First-principles data

Within r²SCAN, TiRh4Al3 (space group P4/mmm) is found to have a volume of 13.6 Å³/atom.
Ca3La2 (space group R-3m) (at 8 GPa) was studied in HSE, where its volume equals 32.1 Å³/atom.
ScGaO3 (space group R-3c) was studied in HSE, where its volume equals 10.3 Å³/atom.
BeHgS2 (space group I-42d, #122) was studied in r²SCAN, where its volume equals 19.2 Å³/atom.